First-principles data

When the reaction Ru(Cp)* → Ru(cyclo[CCHCHCHCH])* + H* on Ru(0001) precovered with 3.9 O per nm² (A = 1.02 nm²) is calculated with RPBE//rev-vdW-DF2 (remark: an adsorbate's ring lies on the surface, and has nearly left its metal; the top lies below the separated reactants or products), the Ea,rev (from separately adsorbed products) is -0.01 eV.

When AlH(CH3)2(ads) → Al(CH3)2(ads) + H(ads) on Al-terminated Al3Ti(110), N(CH3)2-precovered at 3.6 nm⁻² (A = 1.4 nm²) is calculated with optB88-vdW//rev-vdW-DF2 (remark: the same calculation in rev-vdW-DF2 missed its lab check on clean surfaces' barriers; the layer rearranges into a higher form than its reference, and a lower one may exist; an adsorbed state may be short-lived; only an estimate, as no saddle converged), the Ea,rev (from separately adsorbed products) is 0.11 eV.

We ran rev-vdW-DF2 on SiH4* → SiH3* + H* on Co/Si-terminated CoSi(100) with 0.6 iPr-dad per nm² (1.56 nm² cell, iPr-dad: 1,4-diisopropyl-1,4-diazabutadiene) (remark: this method missed its lab check on clean surfaces' barriers; the saddle has no imaginary mode on a rigid slab; the saddle is mainly another motion than the bond's breaking) and found that its Ea,rev (from separately adsorbed products) is 0.66 eV and its transition-state energy referenced to the vapor-phase reactant is -1.10 eV.

When the reaction Pt(PF3)* → Pt* + PF3* on Si-terminated PtSi(011) (axes b < a < c) precovered with 10.1 Si per nm² (A = 1.58 nm²) is calculated with optB88-vdW//rev-vdW-DF2 (remark: the same calculation in rev-vdW-DF2 missed its lab check on clean surfaces' barriers; the surface itself rearranges; the saddle has no imaginary mode on a rigid slab), the Ea,rev (from separately adsorbed products) is 0.54 eV.

We ran RPBE//rev-vdW-DF2 on the reaction RuCl4* + Si* → RuCl3* + SiCl* on Ru/Si-terminated CsCl-type RuSi(110) precovered with 14.4 Si per nm² (A = 0.97 nm²) (remark: the surface itself rearranges; the layer rearranges into a higher form than its reference, and a lower one may exist; an adsorbed state may be short-lived; only an estimate, as no saddle converged) and found that its Ea,rev (from separately adsorbed products) is 4.14 eV.

When the reaction CO* → C* + O* on Mo(110) precovered with 10.7 F per nm² (1.12 nm² cell) is calculated with r²SCAN+rVV10//rev-vdW-DF2 (remark: the same calculation in rev-vdW-DF2 missed its lab check on clean surfaces' barriers; the layer has a lower arrangement that the search missed), the Ea,rev (from separately adsorbed products) is 3.11 eV and the change in transition-state energy from the clean surface, with both energies relative to the gas is 0.62 eV.

When the reaction Ir(cyclo[CCHCHCHCH])* → Ir* + cyclo[CCHCHCHCH]* on Si-terminated IrSi(011) (axes b < a < c) precovered with 15.3 Si per nm² (A = 1.57 nm²) is calculated with RPBE//rev-vdW-DF2 (remark: the surface itself rearranges; an adsorbed state may be short-lived; the saddle has no imaginary mode on a rigid slab; the layer is metastable), the Ea,rev (from separately adsorbed products) is 1.59 eV.

When SiH4(ads) → SiH3(ads) + H(ads) on Si-terminated CoSi2(111), PF3-precovered at 1.8 nm⁻² (A = 1.12 nm²) is calculated with RPBE//rev-vdW-DF2, the Ea,rev (from separately adsorbed products) is 1.32 eV and the transition-state energy referenced to the vapor-phase reactant is 0.76 eV.

When the dissociation step AlH(CH3)2(ad) → AlH(CH3)(ad) + CH3(ad) on Al/Sc-terminated Al3Sc(111) precovered with 10.3 × 10¹⁴ Sc atoms/cm² (A = 1.16 nm²) is calculated with r²SCAN+rVV10//rev-vdW-DF2 (remark: the same calculation in rev-vdW-DF2 missed its lab check on clean surfaces' barriers; may include the slab's own magnetism; an adsorbed state may be short-lived; the program warned about an electronic state; further bonds break past the saddle), the Ea,rev (from separately adsorbed products) is 0.51 eV.

When the reaction Rh(CH2CHCH2)(CO)2* → Rh(CH2CHCH2)(CO)* + CO* on the Al/Rh termination of RhAl(110) precovered by Al(CH3) at 4.0 per nm² (A = 1.01 nm²) is calculated with RPBE//rev-vdW-DF2, the Ea,rev (from separately adsorbed products) is 1.19 eV, the transition-state energy referenced to the vapor-phase reactant is -0.37 eV and the change in transition-state energy from the clean surface, with both energies relative to the gas is 0.90 eV.

We ran rev-vdW-DF2 on OH* decomposition into H* + O* on nickel/silicon-terminated NiSi(111) with 13.0 O per nm² already adsorbed (A = 1.16 nm²) (remark: this method missed its lab check on clean surfaces' barriers; the surface itself rearranges; the layer rearranges into a lower form than its reference; an adsorbed state may be short-lived; the layer has a lower arrangement that the search missed; may include a further rebuilding of the surface) and found that its Ea,rev (from separately adsorbed products) is 1.07 eV.

When the reaction Ni(PF3)* → Ni* + PF3* on Ni-terminated δ-Ni2Si(100) (axes b < a < c) precovered with 8.6 SiCl per nm² (A = 1.05 nm²) is calculated with r²SCAN+rVV10//rev-vdW-DF2 (remark: the same calculation in rev-vdW-DF2 missed its lab check on clean surfaces' barriers; the layer rearranges into a lower form than its reference; the layer has a lower arrangement that the search missed; the layer rearranges into a higher form than its reference, and a lower one may exist), the Ea,rev (from separately adsorbed products) is 0.84 eV.

When the reaction WO2Cl2* + Si* → WO2Cl* + SiCl* on Si-terminated tetragonal WSi2(112) precovered with 12.9 O per nm² (A = 1.24 nm²) is calculated with RPBE//rev-vdW-DF2 (remark: the surface itself rearranges; the layer rearranges into a higher form than its reference, and a lower one may exist; an adsorbed state may be short-lived; the barrier may be far too high, as the path may not begin at the reactant's lowest pose; may include a further rebuilding of the surface; only an estimate, as no saddle converged), the Ea,rev (from separately adsorbed products) is 3.70 eV.